Simulation summary

With DFT-r2SCAN, we obtain for CaZnGaAl2 (I4mm) an interband ε2 averaged over 800–2500 nm of 17.
With DFT-r2SCAN, we obtain for ZrMnRu2 (P4/mmm, tetragonal) an interband ε2 averaged over 800–2500 nm of 34.
Calculations on Sr2Pt2Au (C2/c, monoclinic) with DFT-r2SCAN yield an interband ε2 averaged over 800–2500 nm of 23.
Calculations on La2AgSn2 (P4/mbm) with DFT-r2SCAN yield an interband ε2 averaged over 800–2500 nm of 20.
Calculations on Cr2CoB2 (Immm, orthorhombic) with DFT-r2SCAN yield an interband ε2 averaged over 800–2500 nm of 51.
With DFT-r2SCAN, we obtain for PtCuAu (I4mm, tetragonal) an interband ε2 averaged over 800–2500 nm of 23.
Calculations on Hf2In (I4/mmm, tetragonal) with DFT-r2SCAN yield an interband ε2 averaged over 800–2500 nm of 20.
With DFT-r2SCAN, we obtain for SrPdAl3 (I4mm) an interband ε2 averaged over 800–2500 nm of 34.